Calculated properties

dissociation of adsorbed (CH<sub>3</sub>)<sub>3</sub>CNH into adsorbed (CH<sub>3</sub>)<sub>3</sub>CN and H on Mo(111) / r2SCAN+rVV10//rev-vdW-DF2 (remark: the same calculation in rev-vdW-DF2 missed its lab check) / forward barrier E<sub>a</sub>,fwd, referenced to the adsorbed reactant 1.06 eV
dissociation of adsorbed CH<sub>2</sub>C(CH<sub>2</sub>)CH<sub>2</sub>O into adsorbed CH<sub>2</sub>C(CH<sub>2</sub>)CHO and H on Ru(10-11) / r2SCAN+rVV10//rev-vdW-DF2 (remark: the same calculation in rev-vdW-DF2 missed its lab check; the saddle is mainly another motion than the bond's breaking) / forward barrier E<sub>a</sub>,fwd, referenced to the adsorbed reactant 0.47 eV